{"formula": "Mg2CdZnTe4", "sg": "Amm2", "xc": "r2SCAN+rVV10", "hole effective mass (harmonic mean over directions) [m_e]": 0.383}
{"formula": "Al2Cd3Se6", "sg": "R3", "xc": "r2SCAN+D4", "hole effective mass (harmonic mean over directions) [m_e]": 0.756}
{"formula": "BaCoS2O8", "sg": "C2/m", "xc": "r2SCAN+rVV10", "remark": "doubtful", "hole effective mass (harmonic mean over directions) [m_e]": 6.507}
{"formula": "CdZn3Se3Te", "sg": "P3m1", "xc": "WC", "hole effective mass (harmonic mean over directions) [m_e]": 0.192}
{"formula": "KBaHgBi", "sg": "F-43m", "xc": "r2SCAN meta-GGA", "hole effective mass (harmonic mean over directions) [m_e]": 0.413}
{"formula": "RbScSe2", "sg": "P-3m1", "xc": "DFT-LDA", "hole effective mass (harmonic mean over directions) [m_e]": 0.354}
{"formula": "CaCsP", "sg": "P4/nmm", "xc": "BEEF-vdW", "hole effective mass (harmonic mean over directions) [m_e]": 1.340, "modulus of rigidity (Hill average) [GPa]": 11.71, "E_Hill [GPa]": 29.52, "single-crystal elastic constant C11 [GPa]": 46.28, "single-crystal elastic constant C12 [GPa]": 7.27}
{"formula": "GeO4Pb", "sg": "Pnc2", "xc": "DFT (PBEsol)", "remark": "doubtful: the gap is so narrow that the bands may be inverted", "hole effective mass (harmonic mean over directions) [m_e]": 2.381}